Computed values

Calculations on thermal ALD of RuSi on Ru/Si-terminated CsCl-type RuSi(110) from Ru(Me-amd)2(CO)2, then SiHCl3, then H2 (doses: 10 Pa for 2 s then 100 Pa for 10 s then 100 Pa for 10 s, with 5 s purges, Me-amd: N,N'-dimethylacetamidinate) with a mean-field microkinetic model on rev-vdW-DF2 (worse than guessing on published processes) (remark: this model missed its lab check; growth from the precursor alone may be false; the model has no sink for the precursor's carbon, so any that stays limits growth; some by-products' volatility is assumed; saturation is unsure, as dense layers rebuild the surface; self-limited growth) yield a net growth per cycle of ruthenium at a deposition temperature of 400 °C of 1.1 atoms/nm² and a net growth per cycle of silicon at a deposition temperature of 400 °C of 1.3 atoms/nm².
With a mean-field microkinetic model on r2SCAN+rVV10//rev-vdW-DF2 (worse than guessing on published processes), we obtain for thermal ALD of Ru on Ru(0001) from Ru(CH2CHCH2)2(cod), then chd (doses: 10 Pa for 2 s then 100 Pa for 10 s, with 5 s purges, chd: 1,3-cyclohexadiene, cod: 1,5-cyclooctadiene) (remark: this model missed its lab check; the model has no sink for the precursor's carbon, so any that stays limits growth; no growth of Ru, with solid C favoured; that may be false, as this functional puts deposition too far uphill) a net growth per cycle of ruthenium at a deposition temperature of 100 °C of 0.00 atoms/nm², a net growth per cycle of ruthenium at a deposition temperature of 200 °C of 0.00 atoms/nm², a net growth per cycle of ruthenium at a deposition temperature of 300 °C of 0.00 atoms/nm² and a net growth per cycle of ruthenium at a deposition temperature of 400 °C of 0.00 atoms/nm².